Calculated properties

Within r2SCAN+rVV10, Ba7Sb3O2 in I4/mmm is found to have a hyperbolic spectral bandwidth Δ(ħω) of 0.00 eV and an avg. Im ε_inter for λ from 800 to 2500 nm of 3.0.
Sc6InGa5 in #71 was studied in DFT-r2SCAN, where its hyperbolic spectral bandwidth Δ(ħω) equals 0.00 eV and its avg. Im ε_inter for λ from 800 to 2500 nm equals 30.
Within DFT-r2SCAN, La4RhSi in #15 is found to have a hyperbolic spectral bandwidth Δ(ħω) of 0.00 eV and an avg. Im ε_inter for λ from 800 to 2500 nm of 41.
Within DFT-r2SCAN, Sr2Rh in #62 is found to have a hyperbolic spectral bandwidth Δ(ħω) of 0.00 eV and an avg. Im ε_inter for λ from 800 to 2500 nm of 18.
AgAu5Sn6 in #12 was studied in DFT-r2SCAN, where its hyperbolic spectral bandwidth Δ(ħω) equals 0.00 eV and its avg. Im ε_inter for λ from 800 to 2500 nm equals 52.
Within DFT-r2SCAN, Mg2NiCu in P4/mmm is found to have a hyperbolic spectral bandwidth Δ(ħω) of 0.00 eV and an avg. Im ε_inter for λ from 800 to 2500 nm of 33.
ScNi8P2 in #12 was studied in DFT-r2SCAN, where its hyperbolic spectral bandwidth Δ(ħω) equals 0.00 eV and its avg. Im ε_inter for λ from 800 to 2500 nm equals 50.
Within DFT-r2SCAN, Ti2Pd9Zn in P4/mmm is found to have a hyperbolic spectral bandwidth Δ(ħω) of 0.00 eV and an avg. Im ε_inter for λ from 800 to 2500 nm of 31.
La8Ir3PdAu4 in #166 was studied in DFT-r2SCAN, where its hyperbolic spectral bandwidth Δ(ħω) equals 0.00 eV and its avg. Im ε_inter for λ from 800 to 2500 nm equals 26.
Mg2PdZn2 in #15 was studied in DFT-r2SCAN, where its hyperbolic spectral bandwidth Δ(ħω) equals 0.00 eV and its avg. Im ε_inter for λ from 800 to 2500 nm equals 42.
La2PdGa7 in #115 was studied in DFT-r2SCAN, where its hyperbolic spectral bandwidth Δ(ħω) equals 0.00 eV and its avg. Im ε_inter for λ from 800 to 2500 nm equals 48.
BaSrZnGa in #160 was studied in r2SCAN+rVV10, where its hyperbolic spectral bandwidth Δ(ħω) equals 0.00 eV and its avg. Im ε_inter for λ from 800 to 2500 nm equals 30.
SrIr2GeSi in #129 was studied in DFT-r2SCAN, where its hyperbolic spectral bandwidth Δ(ħω) equals 0.00 eV and its avg. Im ε_inter for λ from 800 to 2500 nm equals 37.
Sc5Pt6Sn in #71 was studied in DFT-r2SCAN, where its hyperbolic spectral bandwidth Δ(ħω) equals 0.00 eV and its avg. Im ε_inter for λ from 800 to 2500 nm equals 46.
Within DFT-r2SCAN, AgAu2Zn2 in #127 is found to have a hyperbolic spectral bandwidth Δ(ħω) of 0.00 eV and an avg. Im ε_inter for λ from 800 to 2500 nm of 33.
Y3Pt2AuZn3 in #189 was studied in DFT-r2SCAN, where its hyperbolic spectral bandwidth Δ(ħω) equals 0.00 eV and its avg. Im ε_inter for λ from 800 to 2500 nm equals 40.
Nb6Mo5Al in #71 was studied in DFT-r2SCAN, where its hyperbolic spectral bandwidth Δ(ħω) equals 0.00 eV and its avg. Im ε_inter for λ from 800 to 2500 nm equals 60.
YCu11Zn in #12 was studied in DFT-r2SCAN, where its hyperbolic spectral bandwidth Δ(ħω) equals 0.00 eV and its avg. Im ε_inter for λ from 800 to 2500 nm equals 53.
Within DFT-r2SCAN, Ag5Al7 in #6 is found to have a hyperbolic spectral bandwidth Δ(ħω) of 0.00 eV and an avg. Im ε_inter for λ from 800 to 2500 nm of 64.
Within DFT-r2SCAN, Ca3AuSn2 in P4/mmm is found to have a hyperbolic spectral bandwidth Δ(ħω) of 0.00 eV and an avg. Im ε_inter for λ from 800 to 2500 nm of 24.
BaCuGa3 in Cmcm was studied in DFT-r2SCAN, where its hyperbolic spectral bandwidth Δ(ħω) equals 0.00 eV and its avg. Im ε_inter for λ from 800 to 2500 nm equals 36.
Within r2SCAN+rVV10, Sr6P3O2 in I4/mmm is found to have a hyperbolic spectral bandwidth Δ(ħω) of 0.16 eV and an avg. Im ε_inter for λ from 800 to 2500 nm of 4.3.
Within DFT-r2SCAN, Nb3RuB7 in Cmcm is found to have a hyperbolic spectral bandwidth Δ(ħω) of 0.00 eV and an avg. Im ε_inter for λ from 800 to 2500 nm of 60.
Within DFT-r2SCAN, Y2Cu5Ga5 in Pmmm is found to have a hyperbolic spectral bandwidth Δ(ħω) of 0.00 eV and an avg. Im ε_inter for λ from 800 to 2500 nm of 29.
Tb2BiO2 in I4/mmm was studied in DFT-r2SCAN, where its hyperbolic spectral bandwidth Δ(ħω) equals 1.95 eV and its avg. Im ε_inter for λ from 800 to 2500 nm equals 1.7.
Within DFT-r2SCAN, AgInSn in #8 is found to have a hyperbolic spectral bandwidth Δ(ħω) of 0.00 eV and an avg. Im ε_inter for λ from 800 to 2500 nm of 69.
Within DFT-r2SCAN, Zr4FePt in #97 is found to have a hyperbolic spectral bandwidth Δ(ħω) of 0.00 eV and an avg. Im ε_inter for λ from 800 to 2500 nm of 60.
Within DFT-r2SCAN, Sc2Pd3In2 in #166 is found to have a hyperbolic spectral bandwidth Δ(ħω) of 0.00 eV and an avg. Im ε_inter for λ from 800 to 2500 nm of 33.
LaPdGa4 in #63 was studied in DFT-r2SCAN, where its hyperbolic spectral bandwidth Δ(ħω) equals 0.00 eV and its avg. Im ε_inter for λ from 800 to 2500 nm equals 53.
Within DFT-r2SCAN, HfNb3 in #71 is found to have a hyperbolic spectral bandwidth Δ(ħω) of 0.00 eV and an avg. Im ε_inter for λ from 800 to 2500 nm of 49.
YMg2Zn4 in #71 was studied in DFT-r2SCAN, where its hyperbolic spectral bandwidth Δ(ħω) equals 0.00 eV and its avg. Im ε_inter for λ from 800 to 2500 nm equals 50.
Within DFT-r2SCAN, CaYPdPt in #38 is found to have a hyperbolic spectral bandwidth Δ(ħω) of 0.00 eV and an avg. Im ε_inter for λ from 800 to 2500 nm of 24.